## defect chalcopyrite ZnGa₂Se₄
DFT (r2SCAN) results
formation energy: -0.77 eV/atom

## gamma-PtBi₂
r2SCAN+D4 results
formation energy: -0.22 eV/atom

## W15MoRh48 [Fmm2]
DFT (r2SCAN) results
formation energy: -0.28 eV/atom

## Al₇AsTe₁₆O₄₄ [P1]
r2SCANh results
formation energy: -1.62 eV/atom

## low-temperature Ru₂Ge₃
DFT (LDA) results
formation energy: -0.39 eV/atom

## Nd₅Si₃N [P6₃/mcm]
DFT (r2SCAN) results
formation energy: -0.91 eV/atom

## telluronevskite (Bi₃TeSe₂) [P3̄m1]
r2SCAN+rVV10 results
formation energy: -0.32 eV/atom

## Mn₃Ni₂₀P₆ [Fm3̄m]
DFT (r2SCAN) results
formation energy: -0.43 eV/atom

## Fe5Co6Al [Immm]
DFT (r2SCAN) results
formation energy: -0.28 eV/atom

## Dy₂Mn₃Si₅ [P4/mnc]
DFT (r2SCAN) results
formation energy: -0.60 eV/atom

## CaNi₅Zn₇ [Imm2]
DFT (r2SCAN) results
formation energy: -0.25 eV/atom

## ScGeTe₄ [Cmc2₁]
r2SCAN+rVV10 results
formation energy: -0.57 eV/atom